Task: estimate the DFT (r2SCAN) result for a Mg(Si) center in 3C-SiC (charge state -2).
Answer: off-centre shift of magnesium relative to the lattice site 0.00 Å

Task: estimate the DFT (r2SCAN) result for a Mg(Al) center in wurtzite AlN (charge state -1).
Answer: off-centre shift of magnesium relative to the lattice site 0.01 Å

Q: What does DFT (r2SCAN) give for a Mg(Al) center in corundum (Al2O3) (charge state -1)?
A: The off-centre shift of magnesium relative to the lattice site is 0.06 Å.

Task: estimate the DFT (r2SCAN) result for a Mg(Sn) center in rutile SnO2 (charge state -2).
Answer: off-centre shift of magnesium relative to the lattice site 0.00 Å

Task: estimate the DFT (r2SCAN) result for a Mg(Ge) center in zinc blende Ge0.5Si0.5 [#216] (modeled as ordered, charge state q = -2).
Answer: off-centre shift of magnesium relative to the lattice site 0.00 Å